{"formula": "TaNb4N5", "sg": "Amm2", "case": "+2.25% biaxial (001) strain at constant perpendicular cell length", "xc": "DFT-PBEsol", "average DOS within approximately ±0.2 eV of the Fermi level [states/eV per atom]": 0.089, "energy relative to the unstrained structure [meV atom⁻¹]": 27.20, "average of the two in-plane principal stresses (tension taken as positive) [GPa]": 17.61}
{"formula": "FeCo2CSn", "sg": "P4/mmm", "xc": "revPBE", "average DOS within approximately ±0.2 eV of the Fermi level [states/eV per atom]": 0.658, "spin polarization around the Fermi energy [%]": -3.98, "largest local magnetic moment (spin contribution) [Bohr magnetons]": 1.499}
{"formula": "La2AuCoSb4", "sg": "P-4m2", "case": "-0.75% (001) biaxial strain", "xc": "DFT (LDA)", "average DOS within approximately ±0.2 eV of the Fermi level [states/eV per atom]": 0.684, "spin polarization around the Fermi energy [%]": -43.41, "largest local magnetic moment (spin contribution) [Bohr magnetons]": 1.309, "energy relative to the unstrained structure [meV atom⁻¹]": 0.937, "average of the two in-plane principal stresses (tension taken as positive) [GPa]": -0.825}
{"formula": "CoPtAl2", "sg": "P4/mmm", "xc": "AM05", "average DOS within approximately ±0.2 eV of the Fermi level [states/eV per atom]": 0.402, "avg. Fermi velocity vF [10⁵ m/s]": 5.621, "spin polarization around the Fermi energy [%]": 7.95, "largest local magnetic moment (spin contribution) [Bohr magnetons]": 0.735}
{"formula": "ScTaN2", "sg": "P63/mmc", "case": "[0001]–[1-100] shear strain: +4.5%", "xc": "DFT-PBE", "average DOS within approximately ±0.2 eV of the Fermi level [states/eV per atom]": 0.018}
{"formula": "Ru3PtPdNi", "sg": "Pmm2", "case": "keeping the Fe3PtPdNi lattice", "xc": "revPBE", "average DOS within approximately ±0.2 eV of the Fermi level [states/eV per atom]": 1.380}
{"formula": "InH2F", "sg": "P4/mmm", "case": "-1.5% (001) biaxial strain", "xc": "rSCAN", "average DOS within approximately ±0.2 eV of the Fermi level [states/eV per atom]": 0.056}
{"formula": "ZrTiSe4", "sg": "P-4m2", "xc": "DFT (LDA)", "remark": "doubtful", "average DOS within approximately ±0.2 eV of the Fermi level [states/eV per atom]": 0.153}
{"formula": "ReSSe", "sg": "P-6m2", "xc": "DFT-PBEsol", "average DOS within approximately ±0.2 eV of the Fermi level [states/eV per atom]": 0.838}
{"formula": "Pb2HfNbO6", "sg": "P4/mmm", "case": "+1.5% (001) biaxial strain", "xc": "DFT-PBEsol", "average DOS within approximately ±0.2 eV of the Fermi level [states/eV per atom]": 0.373, "average of the two in-plane principal stresses (tension taken as positive) [GPa]": 5.087}
{"formula": "TlNiSb2", "sg": "P-4m2", "xc": "vdW-DF-cx", "average DOS within approximately ±0.2 eV of the Fermi level [states/eV per atom]": 0.440, "avg. Fermi velocity vF [10⁵ m/s]": 4.479}
{"formula": "Mo3Cr3Pb2", "sg": "R32", "xc": "DFT-PBE", "average DOS within approximately ±0.2 eV of the Fermi level [states/eV per atom]": 0.830, "spin polarization around the Fermi energy [%]": 25.42, "largest local magnetic moment (spin contribution) [Bohr magnetons]": 1.129}
{"formula": "MnCoPd3Ni3", "sg": "P4mm", "case": "+2% uniaxial deformation along [001], cell otherwise fixed", "xc": "DFT-PBE", "average DOS within approximately ±0.2 eV of the Fermi level [states/eV per atom]": 1.090, "spin polarization around the Fermi energy [%]": -65.15, "largest local magnetic moment (spin contribution) [Bohr magnetons]": 3.619, "energy relative to the unstrained structure [meV atom⁻¹]": 3.486, "stress along the uniaxial loading direction (positive for tension) [GPa]": 4.280}
{"formula": "TaS2", "case": "sheet, +1.6% biaxial strain in its plane", "xc": "DFT-PBEsol", "average DOS within approximately ±0.2 eV of the Fermi level [states/eV per atom]": 0.754, "energy relative to the unstrained structure [meV atom⁻¹]": 8.175, "avg. in-plane σ2D (tension > 0) [N/m]": 2.484}
{"formula": "SrTiSi2", "sg": "Pmc21", "xc": "DFT-PBE", "average DOS within approximately ±0.2 eV of the Fermi level [states/eV per atom]": 0.850, "G_Hill [GPa]": 33.04, "Young's modulus (Voigt–Reuss–Hill average) [GPa]": 82.99}
{"formula": "HfTiC", "sg": "R3m", "xc": "DFT-PBEsol", "average DOS within approximately ±0.2 eV of the Fermi level [states/eV per atom]": 0.577, "avg. Fermi velocity vF [10⁵ m/s]": 3.255}
{"formula": "MgPt", "sg": "P213", "xc": "DFT-PBE", "average DOS within approximately ±0.2 eV of the Fermi level [states/eV per atom]": 0.412}
{"formula": "CoNiTe2", "sg": "P-3m1", "case": "uniaxially strained by +2% along [0001]", "xc": "DFT-PBEsol", "average DOS within approximately ±0.2 eV of the Fermi level [states/eV per atom]": 0.823, "avg. Fermi velocity vF [10⁵ m/s]": 3.240, "energy relative to the unstrained structure [meV atom⁻¹]": 3.052, "stress along the uniaxial loading direction (positive for tension) [GPa]": 2.453}
{"formula": "SrCaFe2O6", "sg": "P4/mmm", "xc": "revPBE", "remark": "doubtful", "average DOS within approximately ±0.2 eV of the Fermi level [states/eV per atom]": 0.202, "spin polarization around the Fermi energy [%]": -23.70}
{"formula": "AuO2", "sg": "I41/amd", "xc": "DFT-r2SCAN", "average DOS within approximately ±0.2 eV of the Fermi level [states/eV per atom]": 0.329}
{"formula": "K2CdHgI6", "sg": "P4/mmm", "case": "at 4.5 GPa", "xc": "DFT-PBEsol", "average DOS within approximately ±0.2 eV of the Fermi level [states/eV per atom]": 0.141}
{"formula": "Co3Mn2S2", "sg": "R-3m", "case": "-1.5% (0001) biaxial strain", "xc": "DFT-PBE", "average DOS within approximately ±0.2 eV of the Fermi level [states/eV per atom]": 0.779, "spin polarization around the Fermi energy [%]": 64.13, "largest local magnetic moment (spin contribution) [Bohr magnetons]": 3.523}
{"formula": "HgSe", "sg": "Cmcm", "xc": "WC", "average DOS within approximately ±0.2 eV of the Fermi level [states/eV per atom]": 0.491, "avg. Fermi velocity vF [10⁵ m/s]": 5.733}
{"formula": "SbBAs2", "sg": "P-3m1", "xc": "r²SCAN+rVV10", "average DOS within approximately ±0.2 eV of the Fermi level [states/eV per atom]": 0.340}
{"formula": "antiperovskite Mn3InC", "sg": "Pm-3m", "xc": "DFT-PBE", "average DOS within approximately ±0.2 eV of the Fermi level [states/eV per atom]": 1.049, "spin polarization around the Fermi energy [%]": -54.63, "largest local magnetic moment (spin contribution) [Bohr magnetons]": 2.079}
{"formula": "Li2AuGe", "sg": "F-43m", "case": "uniaxially strained by -0.8% along [001]", "xc": "DFT-PBEsol", "average DOS within approximately ±0.2 eV of the Fermi level [states/eV per atom]": 0.256, "avg. Fermi velocity vF [10⁵ m/s]": 9.730, "energy relative to the unstrained structure [meV atom⁻¹]": 0.123, "stress along the uniaxial loading direction (positive for tension) [GPa]": -0.301}
{"formula": "La2MnCoSi2", "sg": "P-4m2", "case": "+2% biaxial (001) strain at constant perpendicular cell length", "xc": "PW91", "average DOS within approximately ±0.2 eV of the Fermi level [states/eV per atom]": 0.889, "spin polarization around the Fermi energy [%]": -33.75, "largest local magnetic moment (spin contribution) [Bohr magnetons]": 1.272}
{"formula": "SnTa2S4Se2", "case": "two-dimensional crystal", "xc": "DFT-PBE", "average DOS within approximately ±0.2 eV of the Fermi level [states/eV per atom]": 0.249}
{"formula": "V6AlSb", "sg": "Pm-3", "xc": "DFT-PBE", "average DOS within approximately ±0.2 eV of the Fermi level [states/eV per atom]": 1.542}
{"formula": "L12 Pt3Ga", "xc": "WC+SOC", "average DOS within approximately ±0.2 eV of the Fermi level [states/eV per atom]": 0.580, "avg. Fermi velocity vF [10⁵ m/s]": 3.448}
{"formula": "NbMoN2", "sg": "P-6m2", "xc": "DFT-PBE", "average DOS within approximately ±0.2 eV of the Fermi level [states/eV per atom]": 0.384}
{"formula": "TiNiGeSi", "sg": "Pm", "case": "-0.8% (001) biaxial strain", "xc": "DFT-PBE", "average DOS within approximately ±0.2 eV of the Fermi level [states/eV per atom]": 0.594, "energy relative to the unstrained structure [meV atom⁻¹]": 0.997, "average of the two in-plane principal stresses (tension taken as positive) [GPa]": -1.400}